Computed values

r2SCAN ΔSCF on r2SCAN+rVV10 geometries run on bare Mo(110), C atom (bonded to H, 2 C and Ru; one of 3 alike) of intact adsorbed (2,4-dimethylpentadienyl)(ethylcyclopentadienyl)ruthenium, coverage 0.89 per nm² (remark: not checked against measurements; partly dissociated, with a bond stretched by over 18%) finished: core-level C 1s binding-energy shift (relative to C bonded to H, 2 C and Ru in gaseous Ru(EtCp)(dmpd), 1.43, 1.43 and 2.22 Å from its heavy neighbours, after adding the adsorbate-free surface's work function) = -0.95 eV, initial-state part of the C 1s shift (relative to C bonded to H, 2 C and Ru in gaseous Ru(EtCp)(dmpd), 1.43, 1.43 and 2.22 Å from its heavy neighbours, after adding the adsorbate-free surface's work function) = 1.29 eV, final-state (screening) part of the C 1s shift (relative to C bonded to H, 2 C and Ru in gaseous Ru(EtCp)(dmpd), 1.43, 1.43 and 2.22 Å from its heavy neighbours, after adding the adsorbate-free surface's work function) = -2.24 eV
HSE06 ΔSCF on r2SCAN geometries run on low quartz (SiO2), C_Si–H_i complex, charge +1, atom: C with 3 O at 1.28 to 1.29 Å, part of the defect (remark: such values missed their lab check) finished: C 1s binding energy minus that of carbon substituting for silicon in charge state 0 = 1.38 eV
r2SCAN ΔSCF on r2SCAN+rVV10 geometries run on bare α-Al2O3(0001), C atom (bonded to 3 H and C) of intact adsorbed EtCOOH, coverage 0.73 per nm² (remark: not checked against measurements; at best metastable, as a reacted form is lower) finished: core-level C 1s binding-energy shift (relative to C bonded to 3 H and C in gaseous EtCOOH) = -0.10 eV, initial-state part of the C 1s shift (relative to C bonded to 3 H and C in gaseous EtCOOH) = 1.03 eV, final-state (screening) part of the C 1s shift (relative to C bonded to 3 H and C in gaseous EtCOOH) = -1.13 eV
HSE06 ΔSCF on r2SCAN+rVV10 geometries run on β-Si3N4(0001) (6.0 NH2/nm², 6.0 NH/nm²), C atom (in C12H30HfN3; bonded to 2 H, N and C; one of 6 alike) of the adsorbed product of the step N-H* + Hf(NEt2)4 → N-Hf(NEt2)3* + HNEt2, adsorbed at a surface density of 0.67 × 10¹⁴ per cm² (remark: not checked against measurements; the product may have lower forms) finished: core-level C 1s binding-energy shift (relative to C bonded to 2 H, N and C in gaseous Hf(NEt2)4) = -1.22 eV
PBEsol ΔSCF on r2SCAN+rVV10 geometries run on (OH + H)/Si(100)-(2×1) (one pair per dimer, all OH on one side of the row), C atom (in a molecule with no bond to the surface; bonded to H, O and 2 C) of intact adsorbed iPrOH, adsorbed at a surface density of 0.85 × 10¹⁴ per cm² (remark: not checked against measurements) finished: core-level C 1s binding-energy shift (relative to C bonded to H, O and 2 C in gaseous iPrOH) = -1.36 eV
PBEsol ΔSCF on r2SCAN+rVV10 geometries run on bare amorphous InGaZnO4, C atom (bonded to 3 H and Si; one of 2 alike) of intact adsorbed SiMe2(NMe2)2, coverage 0.86 per nm² (remark: not checked against measurements; one small patch, and a learned potential made the glass) finished: C 1s binding energy shift relative to C bonded to 3 H and one Si in gas-phase SiMe2(NMe2)2 = 1.02 eV
HSE06 ΔSCF on r2SCAN+rVV10 geometries run on hydroxylated (-111) surface of monoclinic HfO2 with 2.3 terminal and 2.3 bridging OH groups per nm², C atom (in C6H16HfN2; bonded to 3 H and N; C-N 1.45 Å) of the adsorbed product of the step O-H* + O-Hf(NEtMe)3* → (O)2Hf(NEtMe)2* + HNEtMe (earlier: Hf(NEtMe)4 binds at O-H and loses NEtMe as HNEtMe), adsorbed at a surface density of 0.76 × 10¹⁴ per cm² (remark: not checked against measurements; the product may have lower forms) finished: C 1s CLS (reference: C bound to 3 H and 1 N in gas-phase TEMAHf) = -0.14 eV
r2SCAN ΔSCF on r2SCAN+rVV10 geometries run on Ru(0001) (clean surface), C atom (in CH3; bonded to 3 H, and to 3 Ru of the surface) of reacted AlMe2Cl (split into CH3Al (on Ru), CH3 (on Ru) and Cl (on Ru)), adsorbed at a surface density of 0.99 × 10¹⁴ per cm² (remark: not checked against measurements; other products may be lower) finished: C 1s core-level shift (CLS) referenced to C coordinated by 3 H and Al in the free AlMe2Cl molecule, aligned to the vacuum level by adding the adsorbate-free surface's work function = -0.75 eV, initial-state part of the C 1s shift (relative to C bonded to 3 H and Al in gaseous AlMe2Cl, after adding the adsorbate-free surface's work function) = 2.51 eV, final-state (screening) part of the C 1s shift (relative to C bonded to 3 H and Al in gaseous AlMe2Cl, after adding the adsorbate-free surface's work function) = -3.26 eV
HSE06 ΔSCF on r2SCAN+rVV10 geometries run on bare, unpassivated (10-10) GaN, C atom (in C2H3O2; bonded to 2 O and C) of reacted acetic acid (split into C2H3O2 (on Ga) and H (on N)), adsorbed at a surface density of 1.01 × 10¹⁴ per cm² (remark: not checked against measurements; other products may be lower; less sure, as electrons probably drifted into a level that the hole pulls down) finished: C 1s binding energy minus that of C bonded to 2 O and C in gaseous AcOH = -1.46 eV
RPBE ΔSCF on r2SCAN+rVV10 geometries run on Ir(111) (clean surface), C atom (bonded to 3 H and C) of intact adsorbed (1,3-cyclohexadiene)(methylcyclopentadienyl)iridium, adsorbed at a surface density of 0.98 × 10¹⁴ per cm² (remark: not checked against measurements; partly dissociated, with a bond stretched by over 18%) finished: core-level C 1s binding-energy shift (relative to C bonded to 3 H and C in gaseous Ir(MeCp)(chd), after adding the adsorbate-free surface's work function) = -0.56 eV
RPBE ΔSCF on r2SCAN+rVV10 geometries run on Rh(111) (clean surface), C atom (bonded to 2 O and C) of intact adsorbed acetic acid, adsorbed at a surface density of 1.01 × 10¹⁴ per cm² (remark: not checked against measurements) finished: C 1s core-level shift relative to C bonded to 2 O and one C in gas-phase AcOH after adding the work function of the adsorbate-free surface = -2.54 eV
r2SCAN ΔSCF on r2SCAN+rVV10 geometries run on bare, unpassivated (110) RuAl, C atom (in C4H4S; bonded to H and 2 C, and to Al and Ru of the surface) of reacted thiophene (rearranged), adsorbed at a surface density of 1.00 × 10¹⁴ per cm² (remark: not checked against measurements; other products may be lower) finished: core-level C 1s binding-energy shift (relative to C bonded to H and 2 C in gaseous thiophene, after adding the adsorbate-free surface's work function) = -1.17 eV, initial-state part of the C 1s shift (relative to C bonded to H and 2 C in gaseous thiophene, after adding the adsorbate-free surface's work function) = 2.02 eV, final-state (screening) part of the C 1s shift (relative to C bonded to H and 2 C in gaseous thiophene, after adding the adsorbate-free surface's work function) = -3.19 eV
r2SCAN ΔSCF on r2SCAN+rVV10 geometries run on W(110) (clean surface), C atom (in C6H17N3Si; bonded to 3 H and N; C-N 1.47 Å; one of 4 alike) of reacted SiH(NMe2)3 (split into C6H18N3Si (on W) and H (on W)), adsorbed at a surface density of 0.88 × 10¹⁴ per cm² (remark: not checked against measurements; other products may be lower) finished: chemical shift ΔEb of the C 1s core level, vacuum-referenced by adding the adsorbate-free surface's work function, relative to C bound to 3 H and N in an isolated HSi(NMe2)3 molecule = -0.57 eV, initial-state part of the C 1s shift (relative to C bonded to 3 H and N in gaseous SiH(NMe2)3, after adding the adsorbate-free surface's work function) = 1.64 eV, final-state (screening) part of the C 1s shift (relative to C bonded to 3 H and N in gaseous SiH(NMe2)3, after adding the adsorbate-free surface's work function) = -2.21 eV
r2SCAN ΔSCF on r2SCAN+rVV10 geometries run on clean C54 TiSi2(001) surface, C atom (bonded to 3 H and C, and to Ti of the surface) of intact adsorbed C2H6, adsorbed at a surface density of 0.64 × 10¹⁴ per cm² (remark: not checked against measurements; the thin slab distorts; the surface is metastable, as it has a lower form) finished: C 1s core-level shift relative to C bonded to 3 H and one C in gas-phase C2H6 after adding the work function of the adsorbate-free surface = -1.58 eV, initial-state contribution to the C 1s core-level shift relative to C bonded to 3 H and C in gas-phase C2H6 (work function of the adsorbate-free surface added) = 1.06 eV, core-hole relaxation part of the work-function-corrected ΔEB(C 1s) w.r.t. C attached to 3 H and C in gas-phase C2H6 (adsorbate-free surface's φ added) = -2.64 eV
r2SCAN ΔSCF on r2SCAN+rVV10 geometries run on hydroxylated anatase TiO2 (001) facet with 4.7 singly coordinated OH groups per nm², C atom (in C6H15O3Ti; bonded to 3 H and C; one of 4 alike) of the adsorbed product of the step O-Ti(OiPr)3* + H2O → O-Ti(OH)(OiPr)2* + iPrOH (earlier: Ti(OiPr)4 binds at O-H and loses OiPr as iPrOH), adsorbed at a surface density of 0.78 × 10¹⁴ per cm² (remark: not checked against measurements; the real surface's full reconstruction is left out; the product may have lower forms) finished: core-level C 1s binding-energy shift (relative to C bonded to 3 H and C in gaseous Ti(OiPr)4) = -0.26 eV, initial-state part of the C 1s shift (relative to C bonded to 3 H and C in gaseous Ti(OiPr)4) = 0.58 eV, final-state (screening) part of the C 1s shift (relative to C bonded to 3 H and C in gaseous Ti(OiPr)4) = -0.84 eV
RPBE ΔSCF on r2SCAN+rVV10 geometries run on (111) face of TiN with NH filling all positions of the missing next nitrogen layer, C atom (in C3H9Si; bonded to 3 H and Si; one of 3 alike) of the adsorbed product of the step N-H* + SiMe3(NMe2) → N-SiMe3* + HNMe2, adsorbed at a surface density of 1.08 × 10¹⁴ per cm² (remark: not checked against measurements; an idealized termination; the product may have lower forms; the hole is probably overscreened in this small cell) finished: shift in carbon 1s binding energy, after adding the work function of the surface without adsorbate, from that of C bonded to 3 H and one Si in N,N-dimethyltrimethylsilylamine vapour = -2.35 eV